{"compound": "(010) orthorhombic YBO3 surface", "space_group": "Cmcm", "method": "DFT-r2SCAN", "surface energy per unit area [J/m2]": 0.97}
{"compound": "cubic PbSc3C", "space_group": "Pm-3m", "method": "the Boltzmann equation for a metal (r2SCAN, scaled by Ziman's formula, with PBEsol's spin-orbit correction)", "ρph(77 K) from Ziman's formula (r2SCAN, with any SOC correction) [micro-ohm cm]": 2.45}